First-principles data

DFT-PBEsol predicts that Ti3Se (Cmcm) (remark: without LO-TO splitting) has a highest optical phonon frequency at Γ of 304 cm^-1.